formula & case & method & remark & result \\
\hline
As_2O≡Ga• centre near the interface of Al2O3 on Ga-terminated GaAs(001) & 0.5 Å into the GaAs from interface 2, the lower cation-terminated (001) face of GaAs against Al2O3, total charge 0, reaction: Ga• + NH3 → Ga-NH2 + H & r2SCAN & one path at one site in one model; the released atom ends up bonded, not free; only H's modes are counted; not checked against measurements & zero-point correction to the forward barrier (with hydrogen) -0.204 eV; zero-point correction to the forward barrier (with deuterium) -0.144 eV; zero-point correction to the reverse barrier (with hydrogen) -0.042 eV; zero-point correction to the reverse barrier (with deuterium) -0.030 eV; zero-point correction to the reaction energy (with hydrogen) -0.161 eV; zero-point correction to the reaction energy (with deuterium) -0.114 eV \\
amorphous SiO2 with 4.1 OH per nm² & tricarbonyl(trimethylenemethane)ruthenium adsorbed on a full inhibitor layer of (tert-butyl)(dimethylamino)dimethylsilane (bound by SiMe2(tBu)(NMe2) + H* → SiC6H15* + C2H7N; 2.1 per nm²), less one molecule per cell,, 1.45 nm² cell, gas at 10 Pa & transition-state theory on HSE06-D3(BJ)//r²SCAN+rVV10 & not checked against measurements; one patch of a glass that a learned potential made; the slab has a lower form; with estimated vibrations & log10 of the equilibrium fractional coverage by the intact molecule, ignoring reactions (250 °C) -7.9 \\
otherwise bare Si0.75Ge0.25(001)-2×1 surface, biaxially strained by −1.0% to match the in-plane lattice of Si & reaction Cl* + H* → HCl(g) (recombinative desorption) at neighbouring atoms of two dimers in one row (Si-Cl and Si-H), 2.36 nm² surface cell & RPBE//r²SCAN+rVV10 & not checked against measurements; one random arrangement of the alloy & reaction energy (to the separated products) 2.04 eV; reaction energy (to the adsorbed products, before desorption) 2.03 eV; desorption energy of the gaseous product 0.02 eV \\
appearance of H⁺ from gaseous Zr(O)H2 under electron impact (co-products: Zr(O)H + 2 e⁻) & - & CCSD(T)//ωB97X-D3(BJ) & not checked against measurements; some of this molecule's thresholds have a large triples correction & thermochemical threshold energy at 0 K 16.59 eV \\